Computed values

According to r2SCAN, vanadium on the aluminum site in YAG (YAG) (Ia-3d) (at the 16a Wyckoff position with 6 O nearest neighbours, average distance 1.92 Å) has a Q_Bader(V), q = +2 of 2.44 e, a Q_Bader(V), q = +1 of 2.25 e, a Q_Bader(V), q = 0 of 1.95 e and a Q_Bader(V), q = -1 of 1.51 e.

At the r2SCAN level, vanadium on the barium site in tetragonal perovskite barium titanate (remark: the perfect host is probably unstable at 0 K) shows a Q_Bader(V), q = +3 of 2.25 e, a Q_Bader(V), q = +1 of 1.84 e and a Q_Bader(V), q = 0 of 1.56 e.

At the r2SCAN level, vanadium (V, which isn't a vacancy) on Zr's site in ZrSiO4 (I41/amd) shows a Q_Bader(V), q = +1 of 2.39 e, a Q_Bader(V), q = 0 of 2.27 e, a Q_Bader(V), q = -1 of 2.03 e and a Q_Bader(V), q = -2 of 1.60 e.